## trigonal aluminum phosphate (0001) grown on hexagonal tungsten diselenide (0001)
r2SCAN+rVV10 results
work of separation: 0.300 J m-2
shortest interatomic distance across the interface: 2.81 Å
interfacial dipole energy: 0.769 eV

## Cmc21 Cs2Se3(110) on I-42d CuInSe2(101)
r2SCAN+rVV10 results
work of separation: 0.490 J m-2
shortest interatomic distance across the interface: 2.59 Å
interfacial dipole energy: -1.64 eV

## cubic lithium chloride (100) grown on triclinic In4Sn3O12(001)
r2SCAN+rVV10 results
work of separation: 0.656 J m-2
shortest interatomic distance across the interface: 1.84 Å
interfacial dipole energy: -0.629 eV

## c-BN(110) grown on orthorhombic InSbS3(001)
r2SCAN+rVV10 results
work of separation: 0.327 J m-2
shortest interatomic distance across the interface: 2.13 Å
interfacial dipole energy: 0.716 eV

## P2/c ScNbO4(110) on Pna21 MgSiN2(010), fit 2
r2SCAN+rVV10 results
work of separation: 2.00 J m-2
shortest interatomic distance across the interface: 1.69 Å
interfacial dipole energy: -0.621 eV

## R-3m CaCN2(01-12) on Pca21 ZrO2(100)
r2SCAN+rVV10 results
work of separation: 1.17 J m-2
shortest interatomic distance across the interface: 2.23 Å
interfacial dipole energy: -1.30 eV

## rhombohedral RbErS2(10-14) grown on tetragonal barium titanate (210)
r2SCAN+rVV10 results
work of separation: 1.47 J m-2
shortest interatomic distance across the interface: 2.23 Å
interfacial dipole energy: -0.243 eV

## orthorhombic scandium digermanide (010) grown on bcc tungsten(110), coincidence cell 2
r2SCAN+rVV10 results
work of separation: 4.63 J m-2
shortest interatomic distance across the interface: 2.64 Å
contact potential: 0.0824 eV